According to r2SCAN, As substituting for Ge (site 2 of 5) in Sn2Si3Ge5 (Cm) (1 in 15) (remark: doubtful) has a substitution energy of 0.43 eV.

According to SevenNet-l3i5 (machine-learned potential), S-site Te (site 1 of 3) in a sheet of TaSn2S3Se3 (on 1 of 9 sublattice sites) has a substitution energy of 0.63 eV.